DFT results

| Crystal | Space group | Case | Theory | Remark | Result |
|---|---|---|---|---|---|
| NbS | P6̄m2, #187 | - | r²SCAN + spin-orbit coupling | not checked against measurements | electron-phonon coupling constant λ 0.608; transport electron-phonon coupling constant λ_tr (along a) 0.682; transport electron-phonon coupling constant λ_tr (along c) 0.641; logarithmic average phonon energy ω_log 23.5 meV |
| hcp Ru | - | substitutional Cu impurity | PBEsol | this method missed its lab check | lowest principal value of the elastic dipole (positive if it expands the crystal) -3.0 eV; middle principal value of the elastic dipole (positive if it expands the crystal) -3.0 eV; highest principal value of the elastic dipole (positive if it expands the crystal) -2.0 eV |
| a-In–Ga–Zn–O with cation ratio In:Ga:Zn = 1:3:2 | - | O atom (bonded to 3 Ga and 1 Zn; 3.13 Å from the defect) at an O vacancy (charge +2; the missing O was bonded to 2 In and 1 Zn; nearest metals In at 2.2 Å, In at 2.5 Å, Zn at 2.7 Å, Ga at 3.4 Å and Ga at 3.5 Å) | LAK on r²SCAN geometries | such values missed their lab check; a learned potential made the glass; includes a lasting rearrangement of the glass | quadrupole coupling C_Q of ¹⁷O -3.14 MHz |
| α-GeSe | Pnma, #62 | Cr interstitial | HSE06 | a lower state may be missing; this method missed its lab check on levels | zero phonon line (electron capture at charge +2) 0.77 eV |
| Ti at the Ir(111)/β-Si₃N₄(0001) coincidence interface | - | 1 solute per 1.60 nm², 25:3 surface unit cell match, twist angle 30°, Si₃N₄ strain 3.2% and 3.2% | r2SCAN | this method missed its lab check; an idealized interface, with no sites tried inside the Si3N4; includes a transfer of charge that parted faces wouldn't have | Rice-Wang change in the work of separation per solute atom (negative if embrittling) (solute on the Si3N4 fracture surface) 2.50 eV; change in the work of separation per area (solute on the Si3N4 fracture surface) 0.25 J/m² |
| Ti(NH₂)Cl₃ adsorbate on the N/Ti-terminated TiN(100) facet | - | - | rev-vdW-DF2 | - | N-H bond length within the adsorbate 1.02 Å |
| gaseous CuH(hfac) | - | name: (hexafluoroacetylacetonato)hydridocopper | B2GP-PLYP-D3(BJ)//ωB97X-D3(BJ) | not checked against measurements; the double hybrid and the other functionals disagree | vertical electron affinity 3.14 eV; adiabatic electron affinity 3.54 eV; anion vertical detachment energy 4.23 eV |
| layered hexagonal phase of Al₀.₇₅Sc₀.₂₅N with an yttrium cation fraction of 8.33%, constrained to stay flat | - | film constrained in plane to the (0001) net of the wurtzite phase, equibiaxial strain +1%, alloy modeled by one Al₃₂Sc₁₂Y₄N₄₈ SQS | PBEsol | not checked against measurements | lattice constant a 3.323 Å; lattice constant c 4.490 Å |
| gaseous In(dmamp) | - | dmamp: 1-dimethylamino-2-methyl-2-propoxo | PBE0-D3(BJ) | - | In-O distance (centre to ligand) 2.071 Å; In-N distance (centre to ligand) 2.600 Å; intrinsic atomic orbital charge on the central In 0.40 e; Bader charge on the central In 0.67 e |
| isolated slab with 5 metal-atom layers built from bulk P21/c ZrO₂ in the (1̄11) orientation | - | 4 O per face in a 44 Å² surface unit cell, each replaced with 2 F | LDA on r²SCAN+rVV10 geometries | not checked against measurements | surface energy (mean of both faces, relative to the crystal and free HF and H2O at 0 K) -1.2 J/m2; energy relative to the bulk monoclinic (P21/c) phase and free HF and H2O at 0 K -336.0 meV per cation; energy change from the bare film (per O replaced by 2 F, taking up HF and giving off H2O, negative if favorable) -1.736 eV; magnitude of the difference between its faces' vacuum levels 0.00 eV |
| a-In–Ga–Zn–O with cation ratio In:Ga:Zn = 1:1:2 | - | In atom (neighbours O at 2.05, 2.11, 2.15 and 2.17 Å; nearest metal Ga at 3.38 Å; 2.2 Å from the defect) at an O vacancy (charge +1; the missing O was bonded to 2 In and 1 Ga; nearest metals Ga at 1.8 Å, In at 2.2 Å, In at 2.2 Å, Ga at 3.3 Å and Ga at 3.5 Å) | HSE06 on r²SCAN geometries | a learned potential made the glass; it may ionize in a larger cell; this form is never the stable one in HSE06 | net s spin on the atom (in its PAW sphere) 0.017 electrons; net p spin on the atom (in its PAW sphere) 0.002 electrons; net d spin on the atom (in its PAW sphere) 0.002 electrons |
| the gas-phase oxidative addition MoCl4 + CH3OH → MoH(CH3O)Cl4 | - | - | transition-state theory with Eckart tunneling on ωB97M-V//ωB97X-D3(BJ) | this method missed its lab check on rates; needs a change of spin, so may be far slower; may be far slower at low pressure; a path in another spin may be far faster | log10 of the reaction probability per collision (100 °C, singlet path, high-pressure limit) -35.3; log10 of the reaction probability per collision (200 °C, singlet path, high-pressure limit) -29.0; log10 of the reaction probability per collision (300 °C, singlet path, high-pressure limit) -24.8; log10 of the reaction probability per collision (400 °C, singlet path, high-pressure limit) -21.8 |
| reaction Pt(CH3)2(cod)(g) + SiH3CH3(g) → PtSi(s) + 11/2 C2H2(g) + 13/2 H2(g) | - | cod: 1,5-cyclooctadiene | RPBE//rev-vdW-DF2 | this method missed its lab check, putting depositions too far uphill | electronic reaction energy 12.09 eV; reaction free energy with each gas at 1 bar (200 °C) 3.74 eV; reaction free energy with each gas at 1 bar (300 °C) 2.31 eV; reaction free energy with each gas at 1 bar (400 °C) 0.87 eV |
| O-covered Ir(111) (0.25 ML, fcc sites, 2×2) | - | reacted Si2H6 (split into HOSi (with O from the slab, on Ir), 4 × H (on Ir) and SiH (on Ir and O)), 0.98 nm⁻² coverage | r²SCAN on r²SCAN+rVV10 geometries | other products may be lower | work function with the adsorbate 5.22 eV |
| pair of neutral P and Cu atoms in vacuum | - | lowest electronic state found, unrestricted calculation | scalar-relativistic r²SCAN | - | net number of unpaired spins (0.8 Å apart) 2; net number of unpaired spins (0.9 Å apart) 2; net number of unpaired spins (1 Å apart) 2; net number of unpaired spins (1.1 Å apart) 2; net number of unpaired spins (1.2 Å apart) 2; net number of unpaired spins (1.3 Å apart) 2 |
| one Ru atom coadsorbed with 0.25 monolayer of Cl on Cu(100) | - | - | PBEsol | the same calculation in r2SCAN+rVV10 missed its lab check on metal adatoms; the added element's arrangement is assumed | adsorption energy from the free atom (negative if bound) -4.920 eV |
| dissociative electron attachment to gas-phase CoH(CO)₂ yielding Co(CO)₂⁻ + H | - | - | CCSD(T)//ωB97X-D3(BJ) | not checked against measurements; a ground state's spin is unsure | thermochemical threshold energy at 0 K 1.36 eV |
| gaseous Mo(CO)2(PH3)⁻ | - | doublet, anion of: dicarbonyl(phosphine)molybdenum | ωB97X-D3(BJ) | - | zero-point energy 1.214 eV |
| unpassivated IrO₂(110) surface | - | etch step CH3F(g) → CH3 (on 1 O) + F (on 1 Ir) (CH3F breaking its C-F bond), 1.20 nm² supercell | r²SCAN+rVV10 | a structure isn't fully relaxed | zero-point correction to the activation barrier (from the adsorbed state) -0.10 eV; zero-point correction to the transition-state energy (relative to the separated reactants) -0.03 eV |
| gas-phase reaction Al(SiCl3)Cl2 → AlCl2 + SiCl3 | - | - | ωB97M(2)//PBE0-D3(BJ) | not checked against measurements | bond dissociation enthalpy at 298 K 291.2 kJ/mol |
| slab model of the orthorhombic Pca21 HfO₂ (011) surface (free-standing, 7 cation layers) | - | without surface passivation, polar axis along [001] | r²SCAN+rVV10 | not checked against measurements | energy of the crystal that it was cut from relative to the bulk monoclinic (P21/c) phase 44.8 meV per cation |
| gas-phase reaction SiCl3(OiPr) → SiHCl3 + Me2CO | - | - | r²SCAN-D4//PBE0-D3(BJ) | not checked against measurements | reaction enthalpy at 298 K 163.3 kJ/mol |
| amorphous In-Zn oxide (In:Zn = 1:5) | - | Zn atom (bonded to 4 O; 2.28 Å from the defect) at interstitial H (charge -1; as a hydroxyl; nearest metals Zn at 2.3 Å, Zn at 2.4 Å, Zn at 2.4 Å, Zn at 2.5 Å and In at 2.8 Å) | r2SCAN | such values missed their lab check; a learned potential made the glass; it may ionize in a larger cell; metals trap two of the electrons, and in HSE06 such forms are almost never as stable as charge +1 | quadrupole coupling C_Q of ⁶⁷Zn -7.9 MHz; field-gradient asymmetry η 0.29 |
| gaseous TiH(N(CH3)2)3 | - | - | ωB97X-D3(BJ) | - | dipole moment 1.98 D |
| a-Si₃N₄ with 4.3 F/nm² and 4.3 NH/nm² | - | inhibitor layer of butanethiol (bound by BuSH → C4H9S* + H*, opening a bond of the surface), surface cell area 1.16 nm² | ωB97M-V//r²SCAN+rVV10 | r2SCAN+rVV10 missed its lab check on layers' densities and losses; one patch of a glass that a learned potential made; sensitive to the site; the slab has a lower form; this layer may not form | reaction energy per added molecule (from 0 to 0.9 per nm²) -1.66 eV; reaction energy per added molecule (from 0.9 to 1.7 per nm²) -1.12 eV; reaction energy per added molecule (from 1.7 to 2.6 per nm²) -0.31 eV |
| gaseous Rh(O2CH) | - | name: (formato)rhodium | r²SCAN-D4//ωB97X-D3(BJ) | not checked against measurements | vertical ionization energy 8.57 eV; adiabatic ionization energy 8.23 eV; vertical electron affinity 1.09 eV |
| gas-phase reaction [BH2(SMe)]2 → 2 BH2(SMe) | - | - | a collision-limit estimate on ωB97M(2)//PBE0-D3(BJ) | not checked against measurements | log10 of an upper bound on the high-pressure rate constant in s⁻¹ (200 °C) 10.5; log10 of an upper bound on the high-pressure rate constant in s⁻¹ (300 °C) 12.0; log10 of an upper bound on the high-pressure rate constant in s⁻¹ (400 °C) 13.0 |
| the reaction O3* → O2* + O* on Rh(111) precovered with 6.0 O per nm² | - | 1.01 nm² cell | r²SCAN+rVV10//rev-vdW-DF2 | the same calculation in rev-vdW-DF2 missed its lab check on clean surfaces' barriers; an adsorbed state may be short-lived; it may split as it lands; the slab's lower magnetic state isn't used | activation barrier from the adsorbed reactant 0.05 eV |
| gas-phase DEA reaction TiO(OH) + e⁻ → Ti(OH) + O⁻ | - | - | ωB97M-V//ωB97X-D3(BJ) | not checked against measurements; unsure, as CCSD(T) disagrees; a ground state's spin is unsure | thermochemical threshold energy at 0 K 5.35 eV |
| a-In–Ga–Zn–O with cation ratio In:Ga:Zn = 5:1:3 | - | Zn atom (bonded to 4 O at 1.93 to 2.06 Å), pristine, quenched model 3 | LAK on r²SCAN geometries | such values missed their lab check; a learned potential made the glass | quadrupole coupling C_Q of ⁶⁷Zn 10.2 MHz |
| alpha-Al₂O₃ | R3̄c, #167 | O–H complex (Oᵢ–Hᵢ), charge -1, C1 symmetry, local vibrational mode: the 3rd highest of 5, shared by the defect's O and H | r2SCAN | - | share of the mode's kinetic energy (on the defect's H) 0.51; share of the mode's kinetic energy (on an O 0.99 Å from the defect's H) 0.20; share of the mode's kinetic energy (on the defect's O) 0.15; share of the mode's kinetic energy (on an O 2.14 Å from the defect's O) 0.05; angle of the motion from the c axis (for the defect's H) 74 degrees |
| aqueous conversion of [Ti(NO2)(OH)3(H2O)] (distorted octahedral, singlet, ligand bound by 2 O) to [TiO(NO2)(OH)(H2O)3] (octahedral, singlet, ligand bound by 1 O) | - | balanced by liquid water; ligand, in any protonation state: nitrite | r²SCAN-D4/SMD//B3LYP-D4 with no outer waters | not checked against measurements | standard Gibbs energy change at 25 °C 28.1 kJ/mol |